Simulation summary

1. orthorhombic nickel arsenate: r2SCAN+U calculated minimum direct band gap 3.12 eV
2. Si (space group C2/m): HSE06 calculated minimum direct band gap 1.20 eV, calculated band gap with SOC 1.16 eV; vs measured: Si (Fd-3m): smallest direct gap 3.5 eV (298 K, at zone centre), band gap 1.11 eV (298 K)
3. platinum(II) bromide (space group R-3m, #166): HSE06 calculated minimum direct band gap 2.66 eV, calculated band gap with SOC 2.43 eV, calculated Eg^dir (with SOC) 2.43 eV
4. BaSiP2O8 (space group C2/m, #12): GW (G0W0@r2SCAN) calculated minimum direct band gap 8.89 eV, quasiparticle renormalization factor Z at the VBM 0.82, QP weight at the CBM 0.88, calculated band gap with SOC 8.82 eV, calculated Eg^dir (with SOC) 8.89 eV
5. Pu3ZnRb2O12 (space group R-3m, #166): HSE06 calculated minimum direct band gap 2.69 eV
6. PdO2 (space group P63mc): HSE06 calculated minimum direct band gap 2.95 eV, calculated band gap with SOC 2.59 eV
7. InRhI6 (space group C2): HSE06 calculated minimum direct band gap 2.34 eV, calculated band gap with SOC 1.81 eV, calculated Eg^dir (with SOC) 2.01 eV
8. PuPbTl2S4 (space group P2/m, #10): HSE06 calculated minimum direct band gap 0.55 eV
9. PbGe4Se5 (space group C2/m, #12): r²SCAN calculated minimum direct band gap 0.19 eV, calculated band gap with SOC 0.00 eV
10. Na3NbF8 (space group C2/c): HSE06 calculated minimum direct band gap 6.30 eV, calculated band gap with SOC 6.25 eV
11. C5H6O3 (space group P21/c): HSE06 calculated minimum direct band gap 5.62 eV, calculated band gap with SOC 5.53 eV
12. Ba4N2BrCl (space group R-3m, #166): HSE06 calculated minimum direct band gap 1.90 eV, calculated band gap with SOC 1.89 eV
13. PuNaO2 (space group C2/c, #15): HSE06 calculated minimum direct band gap 2.01 eV
14. TlPuI4 (space group C2/m): HSE06 calculated minimum direct band gap 2.31 eV
15. Rh2Ba3O9 (space group R-3c, #167): HSE06 calculated minimum direct band gap 2.17 eV
16. Ca5GeBi2 (space group Pnma, #62): HSE06 calculated minimum direct band gap 0.59 eV, calculated band gap with SOC 0.40 eV, calculated Eg^dir (with SOC) 0.42 eV
17. TlCaTeI (space group R3m): HSE06 calculated minimum direct band gap 2.98 eV, calculated band gap with SOC 2.16 eV, calculated Eg^dir (with SOC) 2.66 eV
18. C24H22N8O8Zn (space group P-1): HSE06 calculated minimum direct band gap 3.15 eV, calculated band gap with SOC 3.15 eV
19. AgKP2O6 (space group P21/c, #14): HSE06 calculated minimum direct band gap 4.78 eV, calculated band gap with SOC 4.73 eV
20. AlCrO4 (space group Cmmm): HSE06 calculated minimum direct band gap 0.87 eV
21. Cr4Mn3AcO12 (space group Im-3, #204): r2SCAN+U calculated minimum direct band gap 1.92 eV, calculated band gap with SOC 1.90 eV
22. CsRbZnSn (space group P21/m): HSE06 calculated minimum direct band gap 0.85 eV, calculated band gap with SOC 0.85 eV, calculated Eg^dir (with SOC) 0.85 eV
23. Cs3IO5 (space group Cmcm, #63): GW (G0W0@r2SCAN) calculated minimum direct band gap 5.06 eV, quasiparticle renormalization factor Z at the VBM 0.76, QP weight at the CBM 0.82, calculated band gap with SOC 5.07 eV, calculated Eg^dir (with SOC) 5.07 eV
24. Sn2IrRhNb2 (space group Pm, #6): r²SCAN calculated minimum direct band gap 0.87 eV, calculated band gap with SOC 0.81 eV
25. KSb4O6I (space group P6/mmm): r²SCAN calculated minimum direct band gap 3.17 eV, calculated band gap with SOC 2.72 eV
26. Co2RbSbCl8 (space group R-3, #148): r2SCAN+U+rVV10 calculated minimum direct band gap 2.93 eV, calculated band gap with SOC 2.83 eV
27. Ca4Mn3O10 (space group Pbca): HSE06 calculated minimum direct band gap 2.59 eV
28. gamma-V2LiO5: HSE06 calculated minimum direct band gap 2.22 eV
29. ScYOSe2 (space group P4/nmm, #129): HSE06 calculated minimum direct band gap 0.61 eV, calculated band gap with SOC 0.48 eV, calculated Eg^dir (with SOC) 0.48 eV
30. ZnMgSe2 (space group Pmn21, #31): GW (G0W0@r2SCAN) calculated minimum direct band gap 3.54 eV, quasiparticle renormalization factor Z at the VBM 0.79, QP weight at the CBM 0.82, calculated band gap with SOC 3.43 eV, calculated Eg^dir (with SOC) 3.43 eV
31. manganese(III) metaphosphate (space group P212121, #19): HSE06 calculated minimum direct band gap 3.64 eV
32. CuZnCl3 (space group C2/m): HSE06 calculated minimum direct band gap 3.35 eV, calculated band gap with SOC 3.28 eV